Calculated properties

Calculations on a single Mo adatom on clean Si(100)-p(2×2) with buckled dimers (unreacted with the surface) with HSE06+D3(BJ)//r2SCAN+rVV10 (remark: the same calculation in r2SCAN+rVV10 missed its lab check; the program warned about an electronic state) yield a binding energy against the free atom (positive if bound) of 3.76 eV.